Simulation summary

Zr3VC4 (Cmmm, No. 65) by PET-OMAD-S (machine-learned potential) => lowest zone-centre optic mode frequency (negative when imaginary) 139.6 cm-1
Heusler TaRu2Al (Fm-3m) by BLYP => lowest zone-centre optic mode frequency (negative when imaginary) 150.2 cm-1
ordered InP0.6As0.4 (I-4m2, No. 119) by GFN1-xTB (tight binding) => lowest zone-centre optic mode frequency (negative when imaginary) 30.34 cm-1
LaIn (Cmcm) by SG4 => lowest zone-centre optic mode frequency (negative when imaginary) 54.44 cm-1
PbGe2Si2 (Imm2, No. 44), on the lattice of SnGe2Si2 by PET-OMAD-S (machine-learned potential) => lowest zone-centre optic mode frequency (negative when imaginary) 28.01 cm-1
CuFe2IO6 (R3, No. 146) by HISS => lowest zone-centre optic mode frequency (negative when imaginary) 50.89 cm-1
HfNb2N3 (P-6m2) by PET-MAD-S 1.6 (machine-learned potential) => lowest zone-centre optic mode frequency (negative when imaginary) 71.55 cm-1
silver gallium ditelluride (I-42d, No. 122), -2.25% uniaxial strain along [110] by r2SCAN => lowest zone-centre optic mode frequency (negative when imaginary) 29.78 cm-1
Ge3N2 (R-3m, No. 166) by PBEsol => lowest zone-centre optic mode frequency (negative when imaginary) -152.6 cm-1
BaSr4N2Te2 (C2/m) by PBEsol => lowest zone-centre optic mode frequency (negative when imaginary) 52.23 cm-1
Ti3TaSn2 (P-3m1, No. 164) by PBEsol => lowest zone-centre optic mode frequency (negative when imaginary) 96.89 cm-1, ρ_ph(300 K) in the ab plane 88.99 uOhm cm, 300 K lattice-scattering resistivity along c 50.22 uOhm cm, electron-phonon coupling strength λ 0.382, electron mean free path at 300 K 3.065 nm
LaRh2Pd4 (I4/mmm) by PBEsol => lowest zone-centre optic mode frequency (negative when imaginary) 90.55 cm-1, ρ_ph(300 K) in the ab plane 19.46 uOhm cm, 300 K lattice-scattering resistivity along c 14.20 uOhm cm, electron-phonon coupling strength λ 0.380, electron mean free path at 300 K 5.642 nm
Y2O2ClBr (P4mm, No. 99) by SOGGA => lowest zone-centre optic mode frequency (negative when imaginary) 87.81 cm-1, average ε_∞ 4.539, n_avg (long-wavelength limit, mean over directions) 2.130, Δn (n_e − n_o) -0.085
LaIn2NC2 (P-3m1, No. 164) by PBEsol => lowest zone-centre optic mode frequency (negative when imaginary) -192.9 cm-1
ZnAlAsTe (R3m, No. 160) by PET-OMat-S (machine-learned potential) => lowest zone-centre optic mode frequency (negative when imaginary) 52.10 cm-1, average κ_L at 300 K 16.85 W/(m K), lattice thermal conductivity κ_⊥ (normal to c) at 300 K 17.66 W/(m K), c-axis lattice thermal conductivity at 300 K 15.25 W/(m K), average κ_L at 300 K (isotopically pure) 17.40 W/(m K)
PbZn2Te3 (Imm2) by LDA => lowest zone-centre optic mode frequency (negative when imaginary) 23.79 cm-1